According to HSE, silicon substituting for tin (5-fold site) in Ba2Pd4AuSn3 (space group P-4m2) (8.33% Si doping) has a density of states N(E) averaged over approximately E_F ± 0.4 eV of 0.417 states/eV per atom.
According to HSE, the (11-20) surface of Hf2GaC (space group P63/mmc) (4.9 Å film) has a density of states N(E) averaged over approximately E_F ± 0.2 eV of 0.534 states/eV per atom.
According to r2SCAN+D3(BJ), a neutral Sn vacancy (site 2 of 2) in Zr2Sn3S10 (space group P-3m1) (45-atom cell) has an average outward breathing displacement of the defect's nearest neighbours of -0.230 Å and a largest host-atom relaxation distance of 1.922 Å.
According to r2SCAN+D3(BJ), PdSnSe4 (space group P2/m) has a density of states N(E) averaged over approximately E_F ± 0.2 eV of 0.126 states/eV per atom.
According to GGA-PBEsol, Y3C2 (space group P-3m1) has a density of states N(E) averaged over approximately E_F ± 0.2 eV of 0.448 states/eV per atom.
At the HSE level, Pt7Zn2 (space group P-31m) shows a calculated electronic band gap of 0.00 eV.
At the GGA-PBEsol level, the (100) facet of Co2PtNi (space group I4/mmm) (film thickness 7.2 Å) shows a workfunction of 5.00 eV.
At the LDA (VWN) level, TiCu5 (space group F-43m) shows a density of states N(E) averaged over approximately E_F ± 0.4 eV of 0.607 states/eV per atom.
At the BEEF-vdW level, a neutral phosphorus vacancy defect in ZrCo4P2 (space group P4_2/mnm) (28-atom host supercell, chemical potentials taken from the elemental phases) (remark: doubtful: it includes the strain energy of another functional's geometry) shows a ΔE_f of 3.32 eV.
At the GGA-PBEsol level, hydrogen substituting for oxygen in double perovskite Ba2MgUO6 (1 in every 18 substituted) shows a total spin magnetic moment of the cell of 1 Bohr magnetons and a largest local magnetic moment (spin contribution) of 0.530 Bohr magnetons.
At the HISS level, a neutral sulfur vacancy defect (site 6 of 7) in In2Sn3S7 (space group P2_1/m) (48-atom supercell) (remark: doubtful: the run may have ended in a false, metastable or unconverged electronic or spin state) shows a calculated largest gap near E_F of 0.608 eV and a calculated electronic gap between occupied and empty levels of 0.000 eV.
According to GGA-PBEsol, the (001) surface of Ag2Cu3 (space group I4/mmm) (8.7 Å film) has a density of states N(E) averaged over approximately E_F ± 0.2 eV of 0.304 states/eV per atom.